Computed values

Ru₄Co₂MnNi in Amm2 was studied in PET-OMat-S (machine-learned potential) (remark: without LO-TO splitting), where its top optical phonon equals 264 cm⁻¹.

Within LAK, BiTaTe4 in C2/m (remark: doubtful: it includes the strain energy of another functional's geometry) is found to have an energy of formation of -0.1 eV per atom.

CaPb₃ in Pm3̄m was studied in DFT (PBEsol) (remark: without LO-TO splitting), where its top optical phonon equals 154 cm⁻¹.

K₆AsBi in P6̄m2 (biaxial ε∥ = +0.5%, (101̄0) plane) was studied in SevenNet-l3i5 (machine-learned potential), where its energy relative to the unstrained cell equals 0.117 meV/atom and its mean in-plane stress, positive in tension equals 0.087 GPa.

gahnite (zinc aluminate) (+3% shear, axes [001] and [110]) was studied in DFT-LDA, where its mean electron mass equals 0.35 electron masses.

Within HSE06+D3(BJ), C16H8N2 in P-1 (at 1 GPa) is found to have a calculated band gap of 2.0 eV.

Within r2SCAN meta-GGA, CdSnBi2 in Fm-3m is found to have a volume of 29 Å³ per atom.

Within DFT (PBEsol), stannite Cu2ZnSiTe4 in I-42m (+0.8% biaxial strain in the (001) plane) is found to have a calculated band gap of 0.2 eV. In the lab, unstrained Cu2ZnSiTe4 (stannite, I-42m) shows a band gap of 1.47 eV (300 K, direct).